Simulation summary

With r2SCAN, we obtain for C2Hf4InSn in P-6m2, No. 187 a crystallographic density Dx of 11.55 g/cc, a ΔE vs. competing phases of -4 meV atom⁻¹, a cohesive energy (E_coh) of 6.62 eV atom⁻¹ and a D(EF) of 0.31 per eV per atom.
With r2SCAN, we obtain for Ir2Pt6BeSi3 in P-4m2 a crystallographic density Dx of 15.50 g/cc, a ΔE vs. competing phases of 2 meV atom⁻¹, a cohesive energy (E_coh) of 6.24 eV atom⁻¹ and a D(EF) of 0.30 per eV per atom.
With r2SCAN, we obtain for HfGa in P4/mmm a crystallographic density Dx of 11.42 g/cc, a ΔE vs. competing phases of 163 meV atom⁻¹, a cohesive energy (E_coh) of 5.04 eV atom⁻¹ and a D(EF) of 0.54 per eV per atom.
Calculations on O7TiV2 in C2/c, No. 15 with r²SCAN+U yield a crystallographic density Dx of 2.40 g/cc and a ΔE vs. competing phases of 22 meV atom⁻¹.
Calculations on NaLiTe6 in P3m1 with r²SCAN+rVV10 yield a crystallographic density Dx of 5.64 g/cc, a ΔE vs. competing phases of 21 meV atom⁻¹, a cohesive energy (E_coh) of 2.66 eV atom⁻¹ and a D(EF) of 0.35 per eV per atom.
With r²SCAN+U, we obtain for B3Mo2O12Ta in I41/amd, No. 141 a crystallographic density Dx of 6.22 g/cc and a ΔE vs. competing phases of 30 meV atom⁻¹.
Calculations on Ga12NiO19 in P1, No. 1 with r2SCAN yield a crystallographic density Dx of 5.95 g/cc, a ΔE vs. competing phases of 31 meV atom⁻¹ and a cohesive energy (E_coh) of 4.90 eV atom⁻¹.
With r²SCAN+rVV10, we obtain for NbOCl2 in C2 a crystallographic density Dx of 3.71 g/cc, a ΔE vs. competing phases of -37 meV atom⁻¹ and a cohesive energy (E_coh) of 5.19 eV atom⁻¹.